DFT results

## monoclinic Mn₅TiO₁₂ [C2/m, #12]
r2SCAN+U+rVV10 and HSE06 results
high-frequency dielectric constant: 6.18
ionic dielectric constant: 11.3
refr. index: 2.49
optical birefringence: 1.067
reflectivity below the band gap: 0.182
electronic polarizability αe: 28.8 Å³ per formula unit

## rhombohedral Hf₃TiS₈ [R-3m, #166]
DFT-HSE06 results
high-frequency dielectric constant: 7.49
refr. index: 2.74
optical birefringence: 0.886
reflectivity below the band gap: 0.216
electronic polarizability αe: 43.5 Å³ per formula unit

## BiScIn2O6 [R3]
DFT-HSE06 results
high-frequency dielectric constant: 4.74
refr. index: 2.18
optical birefringence: 0.064
reflectivity below the band gap: 0.137
electronic polarizability αe: 17.6 Å³ per formula unit

## monoclinic Ba₂CuSi₂O₇ [C2/c, #15]
DFT-HSE06 results
high-frequency dielectric constant: 2.98
refr. index: 1.73
optical birefringence: 0.051
reflectivity below the band gap: 0.071
electronic polarizability αe: 17.1 Å³ per formula unit

## monoclinic Cd₂Mn₃O₈ [C2/m, #12]
DFT-HSE06 results
high-frequency dielectric constant: 5.57
refr. index: 2.36
optical birefringence: 0.371
reflectivity below the band gap: 0.164
electronic polarizability αe: 21.1 Å³ per formula unit

## monoclinic YScO₂Se [P2₁/m, #11]
DFT-r2SCAN results
high-frequency dielectric constant: 5.28
ionic dielectric constant: 11.9
refr. index: 2.30
optical birefringence: 0.162
reflectivity below the band gap: 0.155
electronic polarizability αe: 12.1 Å³ per formula unit

## orthorhombic SrMg₂O₃ [Immm, #71]
DFT-HSE06 results
high-frequency dielectric constant: 3.18
refr. index: 1.78
optical birefringence: 0.034
reflectivity below the band gap: 0.079
electronic polarizability αe: 7.35 Å³ per formula unit

## monoclinic Sc₄N₂Se₃ [C2/m, #12]
DFT-HSE06 results
high-frequency dielectric constant: 7.01
refr. index: 2.65
optical birefringence: 0.117
reflectivity below the band gap: 0.204
electronic polarizability αe: 27.3 Å³ per formula unit